Simulation summary

r2SCAN+rVV10 with HSE06 band edges gives Fd-3m YNi2(111) on P42/mnm GeO2(101) (remark: this method failed a lab check: a barrier's change between two metals on one substrate) an electron barrier of -0.12 eV and a hole barrier of 3.87 eV.